Computed values

With ωB97X-D3(BJ), we obtain for the transition structure for gas-phase silyl-group transfer between HfCl4 and Si2Cl6 to form Hf(SiCl3)Cl3 and SiCl4 (on the singlet potential energy surface) a breaking Hf–Cl bond length of 2.74 Å, a Mayer bond order for the Hf-Cl bond being cleaved of 0.32, a breaking Si-Si bond distance of 2.75 Å, a MBO of the breaking Si–Si bond of 0.47, a d(Hf–Si) of the forming bond of 2.93 Å and a Mayer bond order of the developing hafnium–silicon bond of 0.34.